Calculated properties

Hf2NbPd9 (space group P4/mmm), neutral Nb-on-Pd antisite defect (Nb_Pd) (site 2 of 4), supercell of 24 atoms
functional: r2SCAN+SOC
density of states within about 0.4 eV of the Fermi level: 0.569 states/eV per atom

MgOY3 (space group R-3m), Mg-site Cd (Cd_Mg), 1 out of 7
functional: DFT-PBEsol
density of states within about 0.4 eV of the Fermi level: 0.712 states/eV per atom

AgAuMg2 (space group Fm-3m), (110) face, film thickness 6.9 Å
functional: DFT-r2SCAN
surface energy: 0.9 J/m²

CrCoB (space group Fmmm), neutral B vacancy, 36-atom cell, from the pure elements
functional: DFT-r2SCAN
remark: doubtful
formation energy: 1.6 eV

ordered Sn0.2Si0.8C (space group Cm), C-site B (B_C) (site 2 of 5), 1 out of 15
functional: SCAN
remark: doubtful: it includes the strain energy of another functional's geometry
substitution energy: 1.7 eV

Pt3Si2Sr (space group P6/mmm), Si-site In (In_Si), 1 out of 12
functional: SOGGA
density of states within about 0.4 eV of the Fermi level: 0.484 states/eV per atom

D019 Fe3Ge, Ge-site Pb (Pb_Ge), 1 out of 6
functional: DFT-PBEsol
substitution energy: 2.4 eV

BaO3Sn2 (space group C2/c), (110) face, film thickness 10.0 Å
functional: DFT-PBEsol
ionization energy: 4.5 eV